Task: estimate the PBE+D3 result for rhombohedral ZnGeN2 in #160 (+2% uniaxial deformation along [0001]).
Answer: strain energy 3.918 meV per atom and stress along the uniaxial loading direction (positive for tension) 5.221 GPa

Task: estimate the PET-OMat-S (machine-learned potential) result for monoclinic Ni3Cu3Sn2 in #6 (under biaxial strain of +3% in the (001) plane).
Answer: strain energy 15.68 meV per atom and avg. in-plane stress (+ = tension) 5.942 GPa

Task: estimate the DFT-r2SCAN result for a 2D slab of ordered ZrS1.5Se0.5 (isotropic in-plane strain of -0.8%).
Answer: strain energy 1.931 meV per atom and mean in-plane 2D stress (positive = tensile) -0.989 N/m

Task: estimate the MACE-MPA-0 (machine-learned potential) result for Hg5Se4Te in I-4m2 (+1.5% uniaxial strain along [100], other dimensions held).
Answer: strain energy 1.439 meV per atom and stress along the uniaxial loading direction (positive for tension) 0.950 GPa

Task: estimate the DFT-PBEsol result for trigonal ordered Sc0.25In0.25Al0.5N in #156 (under biaxial strain of -1% in the (10-10) plane).
Answer: strain energy 2.244 meV per atom and avg. in-plane stress (+ = tension) -2.814 GPa

Task: estimate the PBE+U result for 2H-AgCoO2 ((0001)-plane biaxial strain: +2.25%, cell clamped out of plane).
Answer: strain energy 10.93 meV per atom and avg. in-plane stress (+ = tension) 7.253 GPa

Task: estimate the PBE+D3(BJ) result for InGaZnO4 in R3m (+0.75% biaxial strain in the (0001) plane).
Answer: strain energy 0.990 meV per atom and avg. in-plane stress (+ = tension) 1.911 GPa

Q: What does DFT (LDA) give for tetragonal ordered Hf0.5Zr0.5O2 in #115 (+1.6% uniaxial deformation along [110])?
A: The strain energy is 3.819 meV per atom and the stress along the uniaxial loading direction (positive for tension) is 7.502 GPa.

Q: What does PET-OMat-S (machine-learned potential) give for wurtzite-derived Zn3WN4 ((100)-plane biaxial strain: -3.6%, cell clamped out of plane)?
A: The strain energy is 34.26 meV per atom and the avg. in-plane stress (+ = tension) is -13.00 GPa.

Task: estimate the PET-OMat-S (machine-learned potential) result for ScMoGa2 in Pmm2 (+1% biaxial strain in the (001) plane).
Answer: strain energy 2.299 meV per atom and avg. in-plane stress (+ = tension) 2.098 GPa

Q: What does PBE+D3(BJ) give for trigonal ordered In0.5Ga0.5S0.25Se0.75 in #156 (-3% uniaxial deformation along [11-20])?
A: The strain energy is 5.359 meV per atom and the stress along the uniaxial loading direction (positive for tension) is -2.254 GPa.

Task: estimate the DFT-PBEsol result for tetragonal ordered In0.4Al0.6As in #119 (sheared by +1.5% between the [100] and [001] axes).
Answer: strain energy 0.760 meV per atom and shearing stress (τ) 0.653 GPa

Q: What does SevenNet-l3i5 (machine-learned potential) give for tetragonal MnFe3 in #123 (under biaxial strain of -2% in the (110) plane) (remark: doubtful: it relaxed to a cell whose proportions differ from the given one's by over 8%)?
A: The strain energy is 2.276 meV per atom and the avg. in-plane stress (+ = tension) is -1.550 GPa.

Q: What does PET-OMAD-S+D3(BJ) (machine-learned potential) give for Si2N2O in Cmc21 (-3.6% biaxial strain in the (010) plane, other dimensions held)?
A: The strain energy is 27.98 meV per atom and the avg. in-plane stress (+ = tension) is -10.79 GPa.

Q: What does PET-OMat-S+D3(BJ) (machine-learned potential) give for rhombohedral ordered LiTa0.5Nb0.5O3 in #146 ((0001)-plane biaxial strain: -1.5%, cell clamped out of plane)?
A: The strain energy is 5.259 meV per atom and the avg. in-plane stress (+ = tension) is -5.126 GPa.

Q: What does rigid-ion Morse (force field) give for BaSrTi2O6 in P4/mmm (-1.5% uniaxial strain along [001])?
A: The strain energy is 1.386 meV per atom and the stress along the uniaxial loading direction (positive for tension) is -2.391 GPa.